- Cs<sub>3</sub>RbS<sub>2</sub> in P-4m2, #115, neutral V<sub>Cs</sub> (site 3 of 3), supercell size: 24 atoms: PBEsol total spin magnetic moment of the cell 0.989 μ_B, highest spin magnetic moment among all atomic sites 0.128 μ_B
- 6H-ZnS, Ta<sub>Zn</sub> (site 3 of 3), site fraction 1/18: PBEsol (remark: doubtful: the moment doesn't fit the electron count, so bands are partly filled on this k-mesh) total spin magnetic moment of the cell 1.501 μ_B, highest spin magnetic moment among all atomic sites 0.796 μ_B
- WC-type ZrTe, vanadium-on-Zr substitution, site fraction 1/18: HSE06 total spin magnetic moment of the cell 1.951 μ_B, highest spin magnetic moment among all atomic sites 2.591 μ_B
- KCuTe in P6<sub>3</sub>/mmc, #194, neutral V<sub>Cu</sub>, supercell size: 24 atoms: LDA (remark: doubtful) total spin magnetic moment of the cell 0.002 μ_B, highest spin magnetic moment among all atomic sites 0.000 μ_B